Simulation summary

According to HISS, a Si vacancy near the interface of Al2O3 on 4H-SiC(0001) (5.9 Å into the 4H-SiC from interface 1, the Si face, (0001), of 4H-SiC against Al2O3, at a site bonded to 4 C, Fermi level at the VBM of 4H-SiC, against Si) (remark: one site in one model; not checked against measurements) has a defect formation energy in charge state -1 of 10.04 eV, a defect formation energy in charge state -2 of 12.87 eV, a defect formation energy in charge state -3 of 16.01 eV and a defect formation energy in charge state -4 of 19.65 eV.

According to r2SCAN+rVV10, a loss peak (mostly the symmetric B-F stretch of F bonded to B) in the infrared difference spectrum (after less before, reacting groups only, field normal to the surface, 20 cm-1 line width) of the step F* + BF2* → BF3 (earlier: BF3 dissociates at its bond to F) on adsorbate-free Rh(111) (1.0 nm² cell) (remark: such values missed their lab check in r2SCAN+rVV10; the product may have lower forms) has a harmonic frequency of 1024 cm-1.

According to rev-vdW-DF2, SiI$_2$ bound to the Si-terminated (210) face of HfSi (unit cell with b < c < a) (remark: this method missed its lab check) has an adsorption energy (negative values indicate binding) of -3.20 eV and an E$_{form}$ (ref. HI(g), SiH$_4$(g), H$_2$(g)) of -3.29 eV.

At the r2SCAN on HSE06 geometries level, the complex formed by boron incorporated on the aluminum sublattice and yttrium incorporated on the aluminum sublattice in wurtzite aluminum nitride (charge -1, spin 1/2, about Cs symmetry, nucleus: N with 1 B at 1.52 Å, 2 Al at 1.86 Å and 1 Y at 2.17 Å, 1.52 Å from the atom with the most spin) (remark: the sign means little, as η is near 1) shows a C$_Q$(¹⁴N) of 1.51 MHz.

At the r2SCAN+rVV10 level, the etch step (*N)TiF3 + HCl(g) → *NH + TiClF3(g) (HCl breaking the last Ti-N back bond; once the site has reacted with 2 HF; Ti in place of the reacting Si atom; the site also has a dative bond to *NH; the site also has a dative bond to *NH2) on β-Si$_3$N$_4$(0001) slab capped with 6.0 NH$_2$/nm² and 6.0 NH/nm² (1.50 nm² cell) (remark: the reference surface relaxed to a lower form; charges from the smooth valence density) shows a partial charge (Bader) on the reacting titanium at the transition state of 2.33 e, a partial charge (Bader) on the reacting chlorine at the transition state of -0.40 e and a partial charge (Bader) on the reacting hydrogen at the transition state of 0.39 e.

According to r2SCAN on HSE06 geometries, the complex formed by magnesium incorporated on the aluminum sublattice and silicon incorporated on the aluminum sublattice in theta-alumina (charge +1, spin 1/2, on the Al site with 4 O at a mean 1.77 Å and the Al site with 6 O at a mean 1.93 Å, about C1 symmetry, nucleus: O with 3 Al at 1.77 to 1.88 Å, 2.6 Å from the atom with the most spin) (remark: HSE06, which gave the structure, may spread the hole too far) has a ¹⁷O C$_Q$ of 3.33 MHz and a net spin within the atom's Voronoi cell of 0.081 electrons.

According to r²SCAN, fluorite PtAl2(110) under a thin melt-quenched Al2O3 layer (layer of 51 atoms per nm², mean of 2 samples, 148 Å² surface cell) (remark: not checked against measurements; a learned potential made the layer) has a fraction of reflected electrons with conserved in-plane wavevector of 0.30 and an interband reflection fraction for electrons of 0.53.

At the r2SCAN+rVV10 level, the reaction Zr(CH3)4* → Zr vacancy + Zr(CH3)4(g) at a top Zr atom (originally bonded to 6 F; already out on the surface, 6.4 Å from its lattice site) on fluorinated monoclinic ZrO$_2$($\bar{1}$11) surface at a F coverage of 18.0 nm⁻² (in a rebuilt form of the surface, 1.33 nm² cell) (remark: not checked against measurements; the surface has many rebuilt forms, and lower ones may exist; the surface is metastable, as it has a lower form) shows an E$_{des}$ of the etch product of 1.65 eV.

At the HSE06-D3(BJ)//r2SCAN+rVV10 level, the etch step ClF3(g) → ClF (on 1 O) + 2 F (each on 1 W) (ClF3 breaking its Cl-F bond) on bare (001) surface of monoclinic WO$_3$ (1.08 nm² cell) (remark: not checked against measurements) shows a reaction energy from the separated reactants to the product of -1.24 eV.

At the CCSD(T)//ωB97X-D3(BJ) level, gaseous Ti(NMe2)2 (name: bis(dimethylamido)titanium) (remark: not checked against measurements; spin-contaminated) shows an adiabatic electron affinity of 0.44 eV and an anion VDE of 0.47 eV.

According to r2SCAN-D4//ωB97X-D3(BJ), the gas-phase dissociative ionization e⁻ + S(OtBu)2 → S(OtBu) + OtBu⁺ (rearranged) + 2 e⁻ (remark: not checked against measurements) has a reaction threshold energy from thermochemistry at 0 K of 8.51 eV.

At the HSE06 on r2SCAN geometries level, Zr on an interstitial site at the Frank sessile partial dislocation of interstitial type in cubic Si (silicon) (Fd$\bar{3}$m, #227) (Burgers vector 1/3⟨111⟩, line along ⟨110⟩, fault plane (111), core structure: 5/7 ring, with every atom fourfold, one defect per 15.4 Å of line) (remark: the same calculation in r2SCAN missed its lab check) shows a defect–dislocation binding energy at midgap E$_F$, q = 0 at the core and q = +1 in the bulk, positive for attraction of 1.66 eV, an E$_b$ to the dislocation (q = +1, E$_b$ > 0 attractive) of 1.58 eV and an E$_b$ to the dislocation (q = 0, E$_b$ > 0 attractive) of 2.03 eV.

According to HSE06, mercury incorporated on the hafnium sublattice in monoclinic hafnium oxide (charge -1, spin 1/2, about C1 symmetry, nucleus: O with 3 Hf at 2.05 to 2.14 Å, 2.67 Å from the atom with the most spin) has a ¹⁷O Fermi contact term of -4.07 MHz, an anisotropic ¹⁷O hyperfine coupling constant b (A∥ = a + 2b) of -4.76 MHz, a ¹⁷O C$_Q$ of -0.59 MHz, a nuclear quadrupole coupling asymmetry η of 0.89, a net spin within the atom's Voronoi cell of 0.027 electrons and a PAW-sphere s spin population of the atom of 0.001 electrons.

At the rev-vdW-DF2 level, cyclo[CH2CH2CH2CHCH] adsorbed on Al-terminated Ni2Al3(10-11) shows a minimum adsorbate–surface C–Al distance of 2.03 Å and a d$_{max}$(C-C) within the adsorbate of 1.57 Å.

According to r²SCAN, interstitial sodium diffusion in cubic TaC (tantalum carbide) (Fm$\bar{3}$m, #225) has a q$_{Bader}$(Na) at the transition state of 0.70 e, a magnetic moment of Na at the transition state of 0 Bohr magnetons, a relaxation volume ΔV$_{rel}$ at the transition state of 19.5 Å3, a d$_{min}$(Na-C) at the TS of 1.95 Å and a d$_{min}$(Na-Ta) at the TS of 2.15 Å.

At the transition-state theory on PBEsol level, an isolated Au adatom at the A-type step (square microfacet) of Hf(0001) (remark: the same calculation in r2SCAN+rVV10 missed its lab check on barriers) shows a per-path rate constant for interlayer hopping down the step at 25 °C of 1100 s⁻¹, a per-path rate constant for interlayer hopping down the step at 100 °C of 74000 s⁻¹, a per-path rate constant for interlayer hopping down the step at 250 °C of 9.3e+06 s⁻¹ and a per-path rate constant for interlayer hopping down the step at 400 °C of 1.4e+08 s⁻¹.

At the harmonic transition-state theory on rev-vdW-DF2 level, the reaction Cu(P(CH3)3)(Cp)* → Cu(cyclo[CCHCHCHCH])(P(CH3)3)* + H* on Al-terminated θ-CuAl2(001) precovered with 6.6 CH3 per nm² (1.83 nm² cell) (remark: this method missed its lab check on clean surfaces' barriers; the surface itself rearranges; the layer rearranges into a higher form than its reference, and a lower one may exist; may be too fast, as any rise to the separated fragments isn't counted) shows a log₁₀ of the forward rate constant k$_f$ (s⁻¹) at 200 °C of 1.9, a log₁₀ of the forward rate constant k$_f$ (s⁻¹) at 300 °C of 3.6 and a log₁₀ of the forward rate constant k$_f$ (s⁻¹) at 400 °C of 4.8.

According to HSE06 (relaxed in HSE06), one F atom replacing one O atom in amorphous In-Ga-Zn oxide (In:Ga:Zn atomic ratio 2:3:1) (at an O site originally bonded to In at 2.05 Å, In at 2.08 Å, In at 2.11 Å) (remark: a learned potential made the glass; not checked against measurements; one site in one model; the glass itself moved as HSE06 relaxed it) has a Fermi level, counted upwards from the conduction band minimum, at which the ion takes two electrons and parts into a neutral O vacancy and a distant ion (charge +1) of 0.41 eV.

At the rev-vdW-DF2 level, Mo(N(CH3)2)4 adsorbed on Mo(321) precovered with 3.0 N(CH3)2 per nm² (1.67 nm² cell) shows a Bader net charge Q$_{ads}$ of -0.92 e, an adsorbate-induced work function change of -0.25 eV and a highest unscaled harmonic adsorbate frequency ω$_{max}$ of 3064 cm-1.

According to r²SCAN, a Zn atom (bonded to 4 O; 3.53 Å from the defect) at an O vacancy holding one H (charge +1; as H on metal; the missing O was bonded to 1 Ga and 2 Zn; nearest metals Ga at 1.8 Å, Zn at 1.9 Å, Zn at 2.4 Å, Zn at 3.3 Å and Zn at 3.6 Å) in amorphous GaZnO_x (Ga/Zn = 1/5) (remark: not checked against measurements; a learned potential made the glass; without the cell's charged background, about 0.2 eV higher per unit of positive charge; with the core hole its sign may differ) has a ΔE$_B$(Zn 1s, initial state) with respect to the pristine-film Zn average of 0.40 eV and an initial-state Zn 1s core-level binding energy shift relative to the same atom in the defect-free structure of 0.04 eV.

According to r²SCAN, an O atom (bonded to 4 In; 2.88 Å from the defect) at interstitial H (charge +1; as a hydroxyl; nearest metals In at 2.5 Å, In at 2.6 Å, In at 2.7 Å, In at 2.8 Å and In at 3.0 Å) in amorphous In$_2$O$_3$ (remark: not checked against measurements; a learned potential made the glass; without the cell's charged background, about 0.2 eV higher per unit of positive charge; with the core hole its sign may differ) has a ΔE$_B$(O 1s, initial state) with respect to the pristine-film O average of 0.25 eV and an initial-state O 1s core-level binding energy shift relative to the same atom in the defect-free structure of 0.01 eV.

According to HSE06 on r2SCAN+rVV10 geometries, wurtzite AlN co-doped with Li (2.08% of cation sites) and Hf (4.17% of cation sites) (stress-free, one quasi-random Al45Hf2LiN48 cell, uniform polarization reversal through the layered hexagonal structure) (remark: not checked against measurements) has a switching barrier E$_b$ of 178.8 meV per formula unit.

According to LC-ωPBE-D3(BJ)/SMD//B3LYP-D4, the Si(GeH$_3$)(OH)$_2$-GeH$_3$ + H$_2$O$_2$ reaction in water (Si–Ge bond oxidation, cluster model of SiGe) (2 further explicit waters, etchant at 1 mol/L, multistep oxidation) (remark: this method missed its lab check; a lower path may exist; ωB97M-V's barriers for Ge and SiGe are far above those from measured etch rates) has an overall free-energy barrier ΔG‡ (25 °C, largest climb from the reactants or any earlier minimum) of 105.7 kJ mol⁻¹ and a decadic logarithm of the Eyring–Polanyi rate per bond in s⁻¹ at 25 °C with etchant at 1 mol dm⁻³ of -5.7.

At the HSE06 level, platinum incorporated on the silicon sublattice in 3C-silicon carbide (3C polytype, charge -1, spin 3/2, about Td symmetry, nucleus: Si with 4 C at 1.87 to 1.89 Å, 6.17 Å from the atom with the most spin, mean of 12 alike) (remark: the isotropic part lacks core polarization) shows a ²⁹Si isotropic hf coupling (A$_{xx}$ + A$_{yy}$ + A$_{zz}$)/3 of -0.58 MHz and a b(²⁹Si) (A∥ = a + 2b) of -0.25 MHz.